First-principles data

bare TiN (100) substrate, C atom (in C4H10AlO; bonded to 3 H and Al) of the adsorbed product of the step AlMe2(OiPr) → AlMe(OiPr)* + Me*, θ = 0.86 nm⁻² by r²SCAN+rVV10 (remark: the program warned about the relaxation's electronic state; the product may have lower forms) -> minimum bond distance r_min(C–H) 1.09 Å, longest C–H bond length 1.10 Å, bonded C–Al distance 1.95 Å, vertical distance above the highest heavy atom of the adsorbate-free surface 2.9 Å
monoclinic zirconium oxide, Mg–Ta complex (Mg_{Zr}–Ta_{Zr}), energetically preferred configuration in each charge state by HSE06 (remark: its two charges lie on unlike sites or axes; not checked against measurements) -> charge-state transition level (1-/2-) referenced to the VBM 5.01 eV, ∂(ε(-1/-2) − E_VBM)/∂P 11 meV/GPa, pressure coefficient of the depth of the (-1/-2) charge transition level below the conduction band edge -15 meV/GPa
amorphous oxide of In and Ga in the atomic ratio 1:2, O atom (bonded to 1 In and 3 Ga; to 3 Ga without the defect; 3.50 Å from the defect) at an O vacancy (charge 0; the missing O was bonded to 2 In and 1 Ga; nearest metals Ga at 1.6 Å, In at 1.7 Å, In at 2.7 Å, In at 2.9 Å and Ga at 3.4 Å) by r2SCAN (remark: such values missed their lab check; a learned potential made the glass) -> ¹⁷O quadrupole coupling C_Q (eQV_zz/h) 3.10 MHz, EFG asymmetry parameter η 0.43
diamond cubic Si in Fd-3m, Te on Si's site next to Te on Si's site, charge +1, spin 1/2, about C3v symmetry, nucleus: Si with 4 Si at 2.36 Å, 4.48 Å from the atom with the most spin, mean of 3 alike by PBEsol on HSE06 geometries (remark: probably depends on the cell's size) -> spin-up minus spin-down electron count in the atom's Voronoi cell 0.003 electrons
protolysis reaction Ti(CH3)Cl3(g) + HN(CH3)2(g) → Ti(N(CH3)2)Cl3(g) + CH4(g) by ωB97X-D3(BJ) -> molar reaction entropy ΔrS at T = 298 K and p = 1 bar -25.4 J/(mol K), zero-point energy correction to the reaction enthalpy -1.4 kJ/mol
A-type lanthanum(III) oxide, substitutional Ir impurity at the La site (Ir_{La}) by DD-RSH-CAM -> ZPL position for hole capture by a center of charge -1 3.40 eV, structural relaxation energy after a defect of charge -1 captures a hole 1.16 eV, average vibrational quantum for hole capture by a center of charge -1 66 meV, lower limit on the Huang–Rhys factor for hole capture by a center of charge -1 17.8, classical activation barrier to radiationless hole capture at a centre of charge -1 1.07 eV, PL peak position for radiative hole capture by the -1 charge state 2.24 eV
bare Mo(110), N atom (bonded to H, C and Si, and to Mo of the surface; one of 2 alike) of intact adsorbed SiH2(NHtBu)2, coverage 0.65 per nm² by RPBE ΔSCF on r²SCAN+rVV10 geometries (remark: not checked against measurements; at best metastable, as a reacted form is lower) -> core-level N 1s binding-energy shift (relative to N bonded to H, C and Si in gaseous SiH2(NHtBu)2, after adding the adsorbate-free surface's work function) -0.26 eV
non-crystalline In–Ga–Zn oxide with [In]:[Ga]:[Zn] = 1:4:1, Ga atom (bonded to 5 O and 1 H; to 6 O without the defect; 2.11 Å from the defect) at an O vacancy holding one H (charge +1; as H on metal; the missing O was bonded to 1 In and 3 Ga; nearest metals Ga at 1.9 Å, Ga at 2.1 Å, Ga at 2.5 Å, In at 2.5 Å and Ga at 3.2 Å) by r2SCAN (remark: such values missed their lab check; a learned potential made the glass) -> gallium-71 quadrupolar coupling C_Q -14.9 MHz, EFG asymmetry parameter η 0.54
wurtzite aluminum nitride in P63mc, no. 186, B–Ga complex (B_{Al}–Ga_{Al}), defect charge +1, electron spin 1/2, point symmetry ~C1 by HSE06 -> net spin magnetization summed over all Al sites 0.01 electrons, net spin magnetization summed over all B sites 0.00 electrons, net spin magnetization summed over all Ga sites 0.00 electrons, net spin magnetization summed over all N sites 0.99 electrons
gaseous SeI3, name: selenium triiodide by G0W0@ωB97X-D3(BJ)//ωB97X-D3(BJ) (remark: not checked against measurements) -> binding energy of the occupied level numbered 7 from the HOMO, degenerate sets counted once 10.3 eV, binding energy of the occupied level numbered 8 from the HOMO, degenerate sets counted once 10.7 eV, binding energy of the occupied level numbered 9 from the HOMO, degenerate sets counted once 11.9 eV, binding energy of the occupied level numbered 10 from the HOMO, degenerate sets counted once 12.5 eV, binding energy of the occupied level numbered 11 from the HOMO, degenerate sets counted once 13.2 eV, binding energy of the occupied level numbered 12 from the HOMO, degenerate sets counted once 13.4 eV
In2O3 (indium sesquioxide) in Ia-3, no. 206, bixbyite structure by RPBE -> a-axis lattice constant 10.379 Å; vs measured: a = 10.117 Å (bixbyite)
pristine Au(111), ordered monolayer of the phosphonic acid C7H9O3P (R-PO(OH)2 → RPO3H* + ½ H2, R = benzyl), molecular coverage 4.58 nm⁻², 2 per periodic cell by rev-vdW-DF2 (remark: this kind of calculation missed its lab check; without the herringbone reconstruction) -> monolayer thickness (top atom of the uncoated surface to top atom of the molecules, excluding H) 8.4 Å
reaction cyclo[CCHCHCHCHCH]* → cyclo[CCCHCHCHCH]* + H* on Ru/Si-terminated CsCl-type RuSi(110) precovered with 12.3 Si per nm², 0.97 nm² surface supercell by r²SCAN+rVV10//rev-vdW-DF2 (remark: the same calculation in rev-vdW-DF2 missed its lab check on clean surfaces' barriers; the barrier may be too high, as the path starts above the reactants' lowest state; the surface itself rearranges) -> Ea of the reverse step, with the products adsorbed apart as the reference 1.45 eV, change in transition-state energy from the clean surface, with both energies relative to the gas -0.12 eV
wurtzite Al0.75Sc0.25N with compensating vacancies on 2.08% of the cation sites and compensating vacancies on 2.08% of the N sites, stress-free, one quasi-random Al35Sc12N47 cell, lowest unconstrained path found for polarization reversal in 48 formula units by r²SCAN+rVV10 -> volume per cation at the transition state 22.66 Å^3, c/a at the transition state 1.527, calculated bandgap energy (at the transition state) 2.0 eV
Ni(CH3CH(CH3)NCHCHNC(CH3)CH3)(iPr-dad) adsorbed on Ni(111), iPr-dad: 1,4-diisopropyl-1,4-diazabutadiene by rev-vdW-DF2 (remark: close to its periodic image, so may depend on the cell's size) -> net atoms-in-molecules (AIM) charge of the adsorbate -0.92 e
H3PO4-induced splitting of Sc(OH)2(H2O)-OSc(OH)2(H2O) (Sc2O3 model cluster) at its Sc–O bond under aqueous conditions, plus 3 explicit H2O, etchant conc. 1 M, route beginning with attachment of the incoming group to the metal by ωB97M-V/SMD//B3LYP-D4 (remark: this method missed its lab check; the metal has fewer neighbors than in many solids, so may react far more easily than its film; the metal may hold too few waters; ωB97M-V's barriers on metals are below measured ones; forms with a further bridge, which can be much lower, were left out) -> gas-phase electronic component of the free-energy barrier at 25 °C -9.4 kJ/mol, continuum solvation contribution to the Gibbs energy of activation at 25 °C 67.1 kJ/mol, ΔZPE term of the free-energy barrier ΔG‡ at 25 °C -12.1 kJ/mol, thermal enthalpy part of the Gibbs energy barrier at 25 °C -1.5 kJ/mol, activation entropy term −TΔS‡ at 25 °C 3.1 kJ/mol
β-Si3N4(0001) with surface group densities of 6.0 nm⁻² for NH2 and 6.0 nm⁻² for NH, etch step (*N)ZrF3 + HF(g) + H2O(g) → *NH + H2O(g) + ZrF4(g) (HF breaking the last Zr-N back bond, with H2O as the proton's relay; once the site has reacted with 2 HF; Zr in place of the reacting Si atom; the site also has a dative bond to *NH2), 1.50 nm² supercell by r²SCAN+rVV10 (remark: this method missed its lab check on barriers; a higher saddle may lie on the way) -> Ea (from the adsorbed state) 1.05 eV, ΔE‡ measured from the separated reactants -0.58 eV, backward barrier from the surface-bound products 1.74 eV, effective activation energy Ea,eff (largest rise from any state to any subsequent state, desorption included) 2.66 eV
S_N at an interfacial N dangling bond with three Ga back-bonds in Si3N4 on the polar faces of GaN, 1.0 Å from the Si3N4/N-face GaN(000-1) interface (interface 2), on the GaN side by r2SCAN (remark: one site in one model; shallow levels aren't counted; the carrier is trapped on other atoms nearby) -> thermodynamically stable charge state for EF at the GaN valence band maximum 2 e, equilibrium charge state with EF at the conduction band edge of GaN 0.00 e
a free-standing (111) film of 6 cation layers cut from polar orthorhombic (Pca21) Hf0.5Zr0.5O2, polar axis c, Hf and Zr in alternate planes, with 1 × (OH⁻ added on the positive face and H⁺ added on the negative face), doped with 1 La for Hf and 1 interstitial H per 45 Å² cell, dopants in the outermost cation layer at the polarization's negative face by r²SCAN+rVV10 (remark: not checked against measurements; sensitive to the arrangement of H) -> doping-induced shift of the vacuum level at the positive polar face relative to that at the negative polar face 1.01 eV
reaction of H3PO4 with SiH(OH)(GeH3)2 in aqueous solution to form H2O and P(O)(OH)2(OSiH(GeH3)2), in pure water, 1 M undissociated molecules, continuum solvation only by LC-ωPBE-D3(BJ)/SMD//B3LYP-D4 (remark: checked against only a few measurements) -> free-energy change ΔG from reactants to products at 25 °C -1.7 kJ/mol
diffusion of the interstitial C along the coincidence interface of Si-terminated CoSi2(111) with β-Si3N4(0001), 4:1 coincidence cell, rotation angle 0°, Si3N4 strained by -1.2% and -1.2% by PBEsol (remark: the same calculation in r2SCAN missed its lab check; an idealized interface; depends on the coverage, as the cell is narrow) -> migration barrier along [-101] 1.45 eV, migration barrier along [1-21] 1.45 eV
bare Ag(111), etch step CHF3(g) → CHF2 (on 1 Ag) + F (on 3 Ag) (CHF3 breaking its C-F bond), 1.15 nm² cell by r²SCAN+rVV10 (remark: not checked against measurements) -> Ea from the adsorbed state 1.88 eV, energy of the TS referenced to the separated reactants 1.65 eV, reverse activation barrier, Ea,rev 0.99 eV, overall barrier (largest rise from any state to a later one) 1.88 eV
(N2)_i in a-GaZnO (Ga:Zn = 5:1), Fermi level at the CBM, referenced to gas-phase N2 by DD-PBE0 (remark: a learned potential made the glass; not checked against measurements; without dispersion) -> standard deviation of the defect formation energy over void-adjacent sites (q = 0) 0.35 eV
diffusion of the pair of substitutional S and a vacancy on Cu sites in bulk θ-CuAl2 by PBEsol (remark: the same calculation in r2SCAN missed its lab check; the defect's lowest form includes an antisite, and might come apart; a path might leave an antisite behind) -> migration activation energy 1.19 eV